Calculated properties

Mg-for-Hf substitution in the TiN(001)/a-HfO₂/TiN(001) stack, 2.4 Å from the electrode's outer plane at interface 1, at a site bonded to 1 N + 5 O, 8.6×10¹³ per cm² by r²SCAN (remark: one site in one model) => change in the electrode's Bader electron count caused by the defect -0.88, shortest bond distance from the Mg atom, to a neighboring O 1.970 Å, magnesium Bader charge 1.76 e
interstitial B in a stack of amorphous Al2O3 between Ru(0001) electrodes, 1.5 Å from the electrode's outer plane at interface 1, 10.5×10¹³ per cm² by r²SCAN (remark: one site in one model) => change in the electrode's Bader electron count caused by the defect 0.88, shortest bond distance from the B atom, to a neighboring O 1.400 Å, boron Bader charge 1.50 e